DFT results

When 1L-MoSe2 in contact with TiC(100) is calculated with r2SCAN+rVV10 with HSE06 band edges (remark: this method failed a lab check: a barrier's change between two contacts, against spectra), the Ec − EF at the interface is 0.746 eV and the EF − Ev at the interface is 1.059 eV.
We ran r2SCAN with HSE06 band edges on TiNi3 on 6H-SiC(000-1) (remark: this method failed its lab check) and found that its Ec − EF at the interface is 1.70 eV and its EF − Ev at the interface is 1.21 eV.
When the Zr3Au/InAlP2(001) contact is calculated with r2SCAN with HSE06 band edges (remark: this method failed its lab check), the Ec − EF at the interface is 1.08 eV and the EF − Ev at the interface is 1.15 eV.
We ran r2SCAN+rVV10 with HSE06 band edges on Fd-3m NdPt2(100) on P42/mnm GeO2(100) (remark: this method failed a lab check: a barrier's change between two metals on one substrate; 4f levels left out) and found that its Ec − EF at the interface is 0.69 eV and its EF − Ev at the interface is 3.06 eV.
We ran r2SCAN+rVV10 with HSE06 band edges on a Pr(0001)/CaO(100) stack (remark: this method failed a lab check: a barrier's change between two metals on one substrate; 4f levels left out) and found that its Ec − EF at the interface is 1.02 eV and its EF − Ev at the interface is 4.29 eV.
When a film of NiAl(110) on Ti-terminated CaTiO3(010) is calculated with r2SCAN+rVV10 with HSE06 band edges, the Ec − EF at the interface is 0.44 eV.
We ran r2SCAN with hybrid band edges on amorphous Ti0.8Nd0.2O1.9 on GaN (remark: a learned potential made the glass; this method failed a lab check: barrier for electrons; 4f levels left out) and found that its ΔEc (Ti0.8Nd0.2O1.9 relative to GaN) is 0.722 eV.
When a CuS2(110)/hexagonal GaN(11-20) stack is calculated with r2SCAN+rVV10 with HSE06 band edges (remark: this method failed a lab check: a barrier's change between two metals on one substrate), the Ec − EF at the interface is 1.58 eV and the EF − Ev at the interface is 1.62 eV.
We ran r2SCAN with HSE06 band edges on the IrSi/Si(100) contact, with interfacial Ti (remark: this method failed its lab check) and found that its Ec − EF at the interface is 0.60 eV and its EF − Ev at the interface is 0.52 eV.
When a film of CoAl(110) on Al2SiO5(101) is calculated with r2SCAN+rVV10 with HSE06 band edges, the Ec − EF at the interface is 2.73 eV.
We ran r2SCAN with HSE06 band edges on the RhTe/Si(111) contact (remark: this method failed its lab check) and found that its Ec − EF at the interface is 0.30 eV and its EF − Ev at the interface is 0.82 eV.
We ran r2SCAN+rVV10 with HSE06 band edges on Pm-3m ZrRu(110) on P3121 Se(10-10) (remark: this method failed a lab check: a barrier's change between two metals on one substrate) and found that its Ec − EF at the interface is 0.88 eV and its EF − Ev at the interface is 0.69 eV.
When the V/SiGe(110) contact is calculated with r2SCAN with HSE06 band edges, the Ec − EF at the interface is 0.61 eV and the EF − Ev at the interface is 0.42 eV.
When monolayer ZrSe2 on Y(0001) is calculated with r2SCAN+rVV10 with HSE06 band edges (remark: this method failed a lab check: a barrier's change between two contacts, against spectra), the Ec − EF at the interface is 0.252 eV and the EF − Ev at the interface is 0.791 eV.
When a-Zr0.7La0.3O1.85 deposited on In2AsP is calculated with r2SCAN with hybrid band edges (remark: a learned potential made the glass; this method failed its lab check), the ΔEc (Zr0.7La0.3O1.85 relative to In2AsP) is 2.724 eV and the ΔEv (In2AsP relative to Zr0.7La0.3O1.85) is 2.262 eV.
We ran r2SCAN with HSE06 band edges on the TiB2/Ga2AsP(001) contact (remark: this method failed a lab check: a barrier's change between two contacts on one III–V crystal; this method failed a lab check: a barrier's change between two nitrides or other such compounds on Si or Ge) and found that its Ec − EF at the interface is 0.91 eV and its EF − Ev at the interface is 0.90 eV.
When TiN(001) on In2O3(0001) (corundum structure) is calculated with r2SCAN+rVV10 with HSE06 band edges, the Ec − EF at the interface is -1.37 eV.
When the Ta5Si3/Si(111) contact, with interfacial Pt is calculated with r2SCAN with HSE06 band edges (remark: this method failed its lab check), the Ec − EF at the interface is 0.70 eV and the EF − Ev at the interface is 0.42 eV.
When the Zn/GaSb(100) contact is calculated with r2SCAN with HSE06 band edges (remark: this method failed a lab check: a barrier's change between two contacts on one III–V crystal; this method failed a lab check: a barrier's change between two nitrides or other such compounds on Si or Ge), the Ec − EF at the interface is 0.43 eV and the EF − Ev at the interface is 0.11 eV.
When interfacial F interstitial, NiSi(100) on Si(111) (2D concentration of 1.3×10¹⁴ atoms per cm²) is calculated with DFT (r2SCAN) (remark: another sort of site lies lower; an idealized interface; this method failed its lab check), the n-type Schottky barrier ΦBn is 0.36 eV and the p-type Schottky barrier height is 0.41 eV.
We ran r2SCAN with HSE06 band edges on the V5Si3/Si(110) contact, with interfacial S (remark: this method failed its lab check) and found that its Ec − EF at the interface is 0.42 eV and its EF − Ev at the interface is 0.70 eV.
We ran r2SCAN+rVV10 with HSE06 band edges on P6222 NbSi2(10-11) on Fm-3m LaN(100) (remark: this method failed a lab check: a barrier's change between two metals on one substrate) and found that its Ec − EF at the interface is -0.35 eV and its EF − Ev at the interface is 1.00 eV.
When a NbPd3(001)/LuN(100) stack is calculated with r2SCAN+rVV10 with HSE06 band edges (remark: this method failed a lab check: a barrier's change between two metals on one substrate), the Ec − EF at the interface is -0.20 eV and the EF − Ev at the interface is 1.26 eV.
We ran r2SCAN with HSE06 band edges on the ErPt3/Ga2AsSb(110) contact (remark: this method failed its lab check; 4f levels left out) and found that its Ec − EF at the interface is 0.31 eV and its EF − Ev at the interface is 0.11 eV.